{"formula": "ordered Ga0.125Al0.875N", "sg": "Cm", "case": "Li(Al), alloy with ordered site occupancy, 2a crystallographic site with 4 adjacent nitrogen atoms, 1.90 Å away on average", "xc": "HSE06", "d_min(Li–N), q = +1 [Å]": 1.87, "displacement of Li from the lattice site in charge state +1 [Å]": 0.12, "d_min(Li–N), q = 0 [Å]": 1.89, "displacement of Li from the lattice site in charge state 0 [Å]": 0.21, "d_min(Li–N), q = -1 [Å]": 1.96, "displacement of Li from the lattice site in charge state -1 [Å]": 0.21}